Computed values

Crystal; Symmetry; Method; Result
hexagonal IrZn2Ga; P6_3/mmc, No. 194; r2SCAN meta-GGA; "electric field gradient (EFG) V_zz at iridium nuclei -15.6 ×10²¹ V/m²; iridium electric field gradient (EFG) asymmetry parameter 0.00; absolute value of eQV_zz/h at the iridium nucleus 308 MHz; max. NQR freq. (Ir) 154 MHz"
orthorhombic CoNiIr; Imm2, No. 44; r2SCAN meta-GGA; "electric field gradient (EFG) V_zz at iridium nuclei -5.07 ×10²¹ V/m²; iridium electric field gradient (EFG) asymmetry parameter 0.38; absolute value of eQV_zz/h at the iridium nucleus 100 MHz; max. NQR freq. (Ir) 51.2 MHz"
rhombohedral Sc4AuZnGa2; R-3m, No. 166; r2SCAN meta-GGA; "electric field gradient (EFG) V_zz at gold nuclei 3.90 ×10²¹ V/m²; gold electric field gradient (EFG) asymmetry parameter 0.00; absolute value of eQV_zz/h at the gold nucleus 51.5 MHz; max. NQR freq. (Au) 25.8 MHz"
Rh3Pt2B2; C2/m; r2SCAN meta-GGA; "electric field gradient (EFG) V_zz at platinum nuclei -6.49 ×10²¹ V/m²; platinum electric field gradient (EFG) asymmetry parameter 0.28"
orthorhombic SrAgAu; Pnma, No. 62; r2SCAN meta-GGA; "electric field gradient (EFG) V_zz at gold nuclei 17.3 ×10²¹ V/m²; gold electric field gradient (EFG) asymmetry parameter 0.33; absolute value of eQV_zz/h at the gold nucleus 229 MHz; max. NQR freq. (Au) 117 MHz"
monoclinic La4CoAu; C2/c, No. 15; r2SCAN meta-GGA; "electric field gradient (EFG) V_zz at gold nuclei 4.39 ×10²¹ V/m²; gold electric field gradient (EFG) asymmetry parameter 0.84"
hexagonal BaIrGa; P6_3/mmc, No. 194; r2SCAN meta-GGA; "electric field gradient (EFG) V_zz at iridium nuclei 13.9 ×10²¹ V/m²; iridium electric field gradient (EFG) asymmetry parameter 0.00"
tetragonal Sc5AuAl4; P4/mmm, No. 123; r2SCAN meta-GGA; "electric field gradient (EFG) V_zz at gold nuclei -4.50 ×10²¹ V/m²; gold electric field gradient (EFG) asymmetry parameter 0.00; absolute value of eQV_zz/h at the gold nucleus 59.6 MHz; max. NQR freq. (Au) 29.8 MHz"
hexagonal Mg3Pt; P6_3cm, No. 185; r2SCAN meta-GGA; "electric field gradient (EFG) V_zz at platinum nuclei -6.61 ×10²¹ V/m²; platinum electric field gradient (EFG) asymmetry parameter 0.40"
ZrPtCuSi2; I-4m2; r2SCAN meta-GGA; "electric field gradient (EFG) V_zz at platinum nuclei -4.74 ×10²¹ V/m²; platinum electric field gradient (EFG) asymmetry parameter 0.00"
tetragonal Zr2IrAu; P4/mmm, No. 123; r2SCAN meta-GGA; "electric field gradient (EFG) V_zz at iridium nuclei -4.16 ×10²¹ V/m²; iridium electric field gradient (EFG) asymmetry parameter 0.00"
tetragonal BaIrAgGa2; P4/mmm, No. 123; r2SCAN meta-GGA; "electric field gradient (EFG) V_zz at iridium nuclei -1.25 ×10²¹ V/m²; iridium electric field gradient (EFG) asymmetry parameter 0.00"